Q: What does r²SCAN+rVV10 give for Pmc21 AlGaN2(010) [wurtzite (10-10)] on P63/mmc BN(0001)?
A: The ideal work of separation is 0.33 J/m², the smallest cross-interface atomic separation is 1.78 Å and the interfacial dipole is 0.22 eV.

Q: What does r²SCAN give for the a-Al2O3–Ga3Ta interface (remark: a learned potential made the glass)?
A: The work function Φ of the detached electrode is 4.310 eV and the work of adhesion W_ad for rigid separation is 0.728 J/m².

Task: estimate the r²SCAN+rVV10 with HSE06 band edges result for CaAg(010) [Cmcm] deposited on Ag2BaSnSe4(010) [I222] (remark: this method failed a lab check: a barrier's change between two metals on one substrate).
Answer: n-SBH 0.04 eV and p-SBH 0.84 eV

Q: What does r²SCAN with HSE06 band edges give for AlN(10-10) with a WGe2 overlayer (remark: this method failed its lab check)?
A: The n-SBH is 2.27 eV and the p-SBH is 3.34 eV.

Q: What does r²SCAN give for 6H-SiC(0001) with a CoAl overlayer?
A: The interface energy is 1.67 J/m².

Q: What does r²SCAN+rVV10 give for Rb2O(110) [Fm-3m] on Ga2AsP(100) [P-4m2] [zincblende (110)]?
A: The ideal work of separation is 0.97 J/m², the smallest cross-interface atomic separation is 1.79 Å and the interfacial dipole is -1.85 eV.

Task: estimate the r²SCAN+rVV10 with HSE06 band edges result for MoSeTe on WSeS (remark: this method failed a lab check: barrier for holes).
Answer: valence-band offset (WSeS minus MoSeTe) -0.844 eV

Q: What does r²SCAN+rVV10 with HSE06 band edges give for the BAs(110) [F-43m]/SrN6(011) [Fddd] interface?
A: The valence-band offset (BAs minus SrN6) is 3.56 eV and the conduction-band offset (BAs minus SrN6) is 0.40 eV.